Simulation summary

When CdSnZn2Te4 (I-4) is calculated with r2SCAN, the directionally averaged hole effective mass (harmonic mean) is 0.488 m_e. When lanthanum zirconate (La2Zr2O7) (Fd-3m) (+2% biaxial strain parallel to (001), zero out-of-plane strain) is calculated with PBEsol, the directionally averaged hole effective mass (harmonic mean) is 0.808 m_e, the strain energy E_s is 13.22 meV per atom and the ⟨σ_∥⟩ (tension positive) is 7.218 GPa. We ran rev-vdW-DF2 on H3Se2 (P1) (under an applied pressure of 2 GPa) (remark: doubtful) and found that its directionally averaged hole effective mass (harmonic mean) is 0.866 m_e. We ran PBEsol on Mg2Ge2Sb3P (C2) and found that its directionally averaged hole effective mass (harmonic mean) is 0.117 m_e. When monoclinic yttria is calculated with PBEsol (remark: doubtful), the directionally averaged hole effective mass (harmonic mean) is 1.275 m_e. When Sn8TeO7 (Cm) is calculated with r²SCAN+rVV10, the directionally averaged hole effective mass (harmonic mean) is 0.817 m_e. When Ba4Zn2PNAs2 (Pm) (-1.5% biaxial strain parallel to (001)) is calculated with PBEsol, the directionally averaged hole effective mass (harmonic mean) is 0.264 m_e, the strain energy E_s is 2.916 meV per atom and the ⟨σ_∥⟩ (tension positive) is -1.099 GPa. We ran mBJ on Ag3AsSe3 (R3c) (+1.5% biaxial strain parallel to (0001)) and found that its directionally averaged hole effective mass (harmonic mean) is 0.468 m_e. When Li2AlGaSe4 (I-4) is calculated with r2SCAN, the directionally averaged hole effective mass (harmonic mean) is 0.560 m_e and the median of the optical transition energies is 6.404 eV. When delafossite ScCuO2 (R-3m) is calculated with HSE06 (remark: doubtful), the directionally averaged hole effective mass (harmonic mean) is 3.487 m_e. We ran r²SCAN+D3(BJ)-ATM on CH7P7O4 (Pc) (+2% biaxial strain parallel to (100), zero out-of-plane strain) and found that its directionally averaged hole effective mass (harmonic mean) is 1.524 m_e. We ran TM on CsAuC2 (P42/mmc) (remark: doubtful) and found that its directionally averaged hole effective mass (harmonic mean) is 0.840 m_e. We ran r²SCAN+D3(BJ) on PoSbBr (P3m1) and found that its directionally averaged hole effective mass (harmonic mean) is 0.206 m_e, its arithmetic mean of the Voigt and Reuss shear moduli is 15.38 GPa, its Hill-averaged Young's modulus is 38.94 GPa, its C11 is 59.29 GPa and its C12 is 16.83 GPa. We ran MGGAC on C5H6N2O5 (P-1) (+2.4% biaxial strain parallel to (001)) and found that its directionally averaged hole effective mass (harmonic mean) is 2.228 m_e. When ZnH12TeO9 (R3) (under an applied pressure of 3 GPa) is calculated with r2SCAN (remark: doubtful), the directionally averaged hole effective mass (harmonic mean) is 3.189 m_e. When Rb2MgCl2Br2 (I4/mmm) is calculated with optPBE-vdW, the directionally averaged hole effective mass (harmonic mean) is 1.939 m_e, the arithmetic mean of the Voigt and Reuss shear moduli is 9.68 GPa, the Hill-averaged Young's modulus is 25.36 GPa, the C11 is 41.54 GPa and the C12 is 14.97 GPa. When NaNCO (Cm) is calculated with LDA (remark: doubtful), the directionally averaged hole effective mass (harmonic mean) is 2.476 m_e. When Cs4CdSc2Cl12 (R-3m) is calculated with HSE06 (remark: doubtful), the directionally averaged hole effective mass (harmonic mean) is 1.991 m_e. When UO3 (P6/mmm) is calculated with WC, the directionally averaged hole effective mass (harmonic mean) is 0.815 m_e. When Sr2PI (R-3m) (at the lattice parameters of Sr2AsI) is calculated with mBJ (remark: doubtful), the directionally averaged hole effective mass (harmonic mean) is 1.193 m_e. When C2HgN2Se2 (C2/m) (at 1 GPa) is calculated with TM, the directionally averaged hole effective mass (harmonic mean) is 1.006 m_e. We ran PBEsol+D3(BJ) on β-CuCNS (P63mc) (sheared by +2.25% between the [0001] and [11-20] axes) and found that its directionally averaged hole effective mass (harmonic mean) is 0.818 m_e. We ran rev-vdW-DF2 on Al4Te4BrClI2 (P1) and found that its directionally averaged hole effective mass (harmonic mean) is 0.598 m_e. We ran r²SCAN+D3(BJ) on C8H32N4O16P4 (I-4) (under an applied pressure of 2 GPa) (remark: doubtful) and found that its directionally averaged hole effective mass (harmonic mean) is 6.872 m_e. We ran PBEsol on LiHg2AlSe4 (I-4) and found that its directionally averaged hole effective mass (harmonic mean) is 0.320 m_e, its arithmetic mean of the Voigt and Reuss shear moduli is 15.35 GPa, its Hill-averaged Young's modulus is 41.29 GPa, its C11 is 56.73 GPa and its C12 is 39.21 GPa. We ran r²SCAN+D3(BJ) on C12H10Cl2ZnN2O4 (P-1) (remark: doubtful) and found that its directionally averaged hole effective mass (harmonic mean) is 1.512 m_e. We ran r2SCAN on Ca3Sc2O6 (I4/mmm) and found that its directionally averaged hole effective mass (harmonic mean) is 1.251 m_e. When C6HBr2N3O6 (C2) is calculated with r²SCAN+D3(BJ) (remark: doubtful), the directionally averaged hole effective mass (harmonic mean) is 3.640 m_e. When ScTiTaO6 (P-31c) is calculated with r2SCAN, the directionally averaged hole effective mass (harmonic mean) is 1.195 m_e. When Na2SnBrI3 (I4mm) is calculated with r2SCAN, the directionally averaged hole effective mass (harmonic mean) is 0.142 m_e. We ran HSE06+D3 on C6H4N2O (P21/c) (at 0.5 GPa) (remark: doubtful) and found that its directionally averaged hole effective mass (harmonic mean) is 3.795 m_e. When K4Pt2Te3Se (Cm) (-0.8% biaxial strain in the (100) plane) is calculated with r2SCAN, the directionally averaged hole effective mass (harmonic mean) is 1.417 m_e, the strain energy E_s is 0.868 meV per atom and the ⟨σ_∥⟩ (tension positive) is -0.535 GPa.